Calculated properties

PBEsol gives a (001)-oriented AuSn2 surface in I4/mmm, #139 (19.4 Å thick) an electronic DOS in a window of about ±0.2 eV centered on the Fermi energy of 0.385 states/eV per atom. optB88-vdW predicts that a (110)-oriented film of YPtCd (~8 Å thick, outermost Cd replaced by Zn) has an electronic DOS in a window of about ±0.2 eV centered on the Fermi energy of 0.603 states/eV per atom. SCAN predicts that an isolated sheet of 1T-titanium diselenide (3L) has an electronic DOS in a window of about ±0.2 eV centered on the Fermi energy of 0.220 states/eV per atom. r2SCAN+rVV10 predicts that nickel monosilicide in Pmmn, #59 has an electronic DOS in a window of about ±0.2 eV centered on the Fermi energy of 0.258 states/eV per atom and a mean magnitude of the group velocity on the Fermi surface of 6.053 10⁵ m/s. PBEsol gives the (100) surface of CoPd in Pmmn (6.6 Å film) an electronic DOS in a window of about ±0.2 eV centered on the Fermi energy of 1.124 states/eV per atom, a spin polarization near EF of -69.53 % and a maximum local spin moment of 2.042 Bohr magnetons. PBE predicts that a (110)-oriented beta-NiMn surface (6.2 Å thick) has an electronic DOS in a window of about ±0.2 eV centered on the Fermi energy of 0.677 states/eV per atom, a spin polarization near EF of -28.83 % and a maximum local spin moment of 3.627 Bohr magnetons. r2SCAN predicts that the (11-20) surface of Ni2AsSb in P-6m2 (3.8 Å film) has an electronic DOS in a window of about ±0.2 eV centered on the Fermi energy of 0.517 states/eV per atom. r2SCAN gives InGaSb2 in Cm, #8 an electronic DOS in a window of about ±0.2 eV centered on the Fermi energy of 0.380 states/eV per atom and a mean magnitude of the group velocity on the Fermi surface of 9.166 10⁵ m/s. PBE predicts that a (001)-oriented film of LiZn (~7 Å thick, outermost Li replaced by Ag) (remark: doubtful) has an electronic DOS in a window of about ±0.2 eV centered on the Fermi energy of 0.378 states/eV per atom. PBE gives the (010) surface of PdAg2ZnAl4 in Amm2 (4.5 Å film) an electronic DOS in a window of about ±0.2 eV centered on the Fermi energy of 0.503 states/eV per atom. LDA predicts that a (110)-oriented L10 NiPt surface in P4/mmm, #123 (9.5 Å thick) has an electronic DOS in a window of about ±0.2 eV centered on the Fermi energy of 1.873 states/eV per atom, a spin polarization near EF of -32.18 % and a maximum local spin moment of 0.611 Bohr magnetons. PBE gives NbNiSi in P42/mmc, #131 an electronic DOS in a window of about ±0.2 eV centered on the Fermi energy of 1.047 states/eV per atom, a Hill shear modulus of 39.02 GPa, a Hill Young's modulus EH of 108.2 GPa, an elastic stiffness c11 of 228.0 GPa, an elastic stiffness c12 of 141.7 GPa and an elastic stiffness c13 of 119.2 GPa. PBE gives a (110)-oriented surface of osbornite (titanium nitride) (7.5 Å thick) an electronic DOS in a window of about ±0.2 eV centered on the Fermi energy of 0.516 states/eV per atom. PBEsol predicts that Li4Ag2InBi in R3m has an electronic DOS in a window of about ±0.2 eV centered on the Fermi energy of 0.254 states/eV per atom, a Hill shear modulus of 19.20 GPa, a Hill Young's modulus EH of 50.87 GPa, an elastic stiffness c11 of 89.23 GPa, an elastic stiffness c12 of 34.43 GPa and an elastic stiffness c13 of 21.74 GPa. LDA predicts that the (100) surface of MnP in Pnma (7.7 Å film) has an electronic DOS in a window of about ±0.2 eV centered on the Fermi energy of 0.763 states/eV per atom, a spin polarization near EF of -9.96 % and a maximum local spin moment of 2.595 Bohr magnetons. PBE+D3(BJ) gives an isolated sheet of NbSSe in P63mc, #186 (3L) an electronic DOS in a window of about ±0.2 eV centered on the Fermi energy of 0.900 states/eV per atom.